Simulation summary

[optB88-vdW] CdAg₂SiS₃Te(010) surface [Cm, no. 8], slab thickness = 15.7 Å: computed bandgap = 1.31 eV
[HSE12s] Zr2V3Ir [P63/mmc], (10-10) surface, 4.4 Å film: computed bandgap = 0.00 eV
[DFT-PBEsol] Al₃PdSc₃Si₂(101̄0) surface [P6̄2m, no. 189], slab thickness = 5.7 Å: computed bandgap = 0.00 eV
[DFT-HSE06] Rh₃MnTi₄(110) surface [P4/mmm, no. 123], slab thickness = 8.4 Å: computed bandgap = 0.00 eV
[optB88-vdW] Sr₂TeBr₂ [R3̄m, no. 166]: computed bandgap = 2.78 eV
[DFT-HSE06] In₂Te₃(101̄1) surface [R3̄c, no. 167], slab thickness = 6.1 Å: computed bandgap = 1.27 eV [experimental value: bulk In2Te3 (α, F-43m): band gap = 1.1 eV (298 K)]
[mBJ] MgCd3Zn2Se6 [Cm]: computed bandgap = 2.30 eV
[DFT (LDA)] Al₃CuCoRh(010) surface [Amm2, no. 38], slab thickness = 8.3 Å: computed bandgap = 0.00 eV
[DFT-PBEsol] CuSbSe(100) surface [Pmn2₁, no. 31], slab thickness = 7.7 Å: computed bandgap = 0.00 eV
[DFT-HSE06] AgErTe₂ [P4̄2₁m, no. 113] (remark: doubtful): computed bandgap = 1.46 eV
[DFT-HSE06] In₃Cu₂Au₃Pd(101̄0) surface [P6̄2m, no. 189], slab thickness = 6.6 Å: computed bandgap = 0.00 eV
[DFT-HSE06] NiYLa₂ [Pnma, no. 62]: computed bandgap = 0.00 eV
[N12-SX] InZnNO [Pca2₁, no. 29]: computed bandgap = 1.51 eV
[B1WC] KSrBi [P4/nmm]: computed bandgap = 1.39 eV
[DFT-HSE06] InLa₄Te₃(100) surface [I4/mmm, no. 139], slab thickness = 9.6 Å: computed bandgap = 0.00 eV
[DFT-HSE06] RuCa₂Si₂(001) surface [C2/m, no. 12], slab thickness = 8.8 Å: computed bandgap = 0.00 eV
[DFT-HSE06] MnMg₂I₆ [P3̄1m, no. 162], atomically thin sheet, 1 monolayer: computed bandgap = 3.98 eV
[DFT-HSE06] Mo₂VTi₂ [R3̄m, no. 166]: computed bandgap = 0.00 eV
[DFT-PBEsol] Ga₂ZnAu₂(0001) surface [P3̄m1, no. 164], slab thickness = 10.5 Å: computed bandgap = 0.00 eV
[DFT-PBEsol] SnIrY(001) surface [Pnma, no. 62], slab thickness = 4.0 Å: computed bandgap = 0.00 eV
[DFT-HSE06] VNiO₄(001) surface [C2/m, no. 12], slab thickness = 12.0 Å (remark: doubtful): computed bandgap = 1.05 eV
[RS-DDH] ordered Mg₀.₂Zn₀.₈Se₀.₂Te₀.₃S₀.₅ [Pm, no. 6]: computed bandgap = 2.24 eV
[DFT-HSE06] Ag₃Au₂Pd₂(110) surface [C2/m, no. 12], slab thickness = 7.3 Å: computed bandgap = 0.00 eV
[DFT-HSE06] Ba₄PI₅ [C2/m, no. 12]: computed bandgap = 2.49 eV
[r2SCAN+rVV10+SOC] Rh₂RuZr₃ [P3̄m1, no. 164]: computed bandgap = 0.00 eV
[DFT-HSE06] Mn₂BaGe₂ [I4/mmm, no. 139]: computed bandgap = 0.00 eV
[rVV10] Sr₂GeAsSb(010) surface [P1̄, no. 2], slab thickness = 14.0 Å: computed bandgap = 0.00 eV
[GLLB-SC] alpha-SnSe [Pnma]: computed bandgap = 1.25 eV [experimental value: band gap = 0.9 eV (orthorhombic)]
[DFT-r2SCAN] Ba₂SbSnP(100) surface [P2₁/m, no. 11], slab thickness = 22.1 Å: computed bandgap = 0.26 eV
[DFT-PBEsol] YLa₂Mg₅(110) surface [I4/mmm, no. 139], slab thickness = 7.7 Å: computed bandgap = 0.00 eV
[HISS] UNa₂O₃(010) surface [C2/m, no. 12], slab thickness = 5.1 Å: computed bandgap = 1.20 eV
[HISS] PdFeSb₄(010) surface [P2₁/c, no. 14], slab thickness = 12.7 Å: computed bandgap = 0.00 eV